With AM05, we obtain for ordered HgS$_{0.5}$Te$_{0.5}$ (space group P3m1) a formation energy of -0.17 eV per atom. Calculations on Al$_2$Cu (space group P$\bar{3}$m1) with r²SCAN yield a density of states within about 0.2 eV of the Fermi level of 0.213 states/eV per atom and a mean Fermi velocity of 10.92 10⁵ m/s. Calculations on ordered W$_{0.5}$Mo$_{0.5}$ (space group Cmmm) (ε$_{biax}$ = +1.6% in the (100) plane) with GGA-PBEsol yield a density of states within about 0.2 eV of the Fermi level of 0.555 states/eV per atom, a mean Fermi velocity of 7.554 10⁵ m/s and a mean in-plane stress, positive in tension of 8.416 GPa. With MS2, we obtain for ordered Sn$_{0.5}$Si$_2$Ge$_{1.5}$C (space group Cm) a density of states within about 0.2 eV of the Fermi level of 0.036 states/eV per atom. With SCAN, we obtain for CHfSiTi (space group R3m) a density of states within about 0.2 eV of the Fermi level of 0.383 states/eV per atom and a mean Fermi velocity of 5.084 10⁵ m/s. Calculations on GeO$_3$Ti (space group R$\bar{3}$) with MACE-MPA-0 (machine-learned potential) yield a formation energy of -2.43 eV per atom. Calculations on LaBiAl2O6 (space group R32) (at 8 GPa) with GGA-PBE yield a lattice constant a of 5.340 Å, a lattice constant c of 12.96 Å, a density of 7.749 g/cm³, a mean distance to the nearest neighbour of 2.002 Å and a mean distance from the Bi site to its 3 nearest neighbours of 2.404 Å. Calculations on FH$_7$Mg$_4$ (space group Amm2) with GGA-PBEsol yield a formation energy of -0.62 eV per atom. With MACE-MPA-0 (machine-learned potential), we obtain for PbB2SnO6 (space group R-3) a lowest optical phonon at the zone centre (negative if imaginary) of 78.56 cm⁻¹. Experiment gives Na3Sb (hexagonal, P63/mmc) a band gap of 1.1 eV (n-type photocathode). With GLLB-SC, we obtain for hexagonal Na$_3$Sb (at a pressure of 8 GPa) a calculated smallest direct gap of 2.763 eV. Calculations on ordered Cd$_{0.75}$Zn$_{0.25}$Se$_{0.5}$Te$_{0.5}$ (space group P3m1) with r²SCAN yield a formation energy of -0.62 eV per atom. With GGA-PBE, we obtain for a sheet of VSe2 (+1.5% uniaxial strain along a shortest lattice vector) a mean distance to the nearest neighbour of 2.494 Å, a height between the outermost atoms of 3.141 Å, a shortest distance from V to its first shell of neighbours of 2.494 Å, a longest distance from V to its first shell of neighbours of 2.506 Å and a transverse strain in the plane of -0.205 %.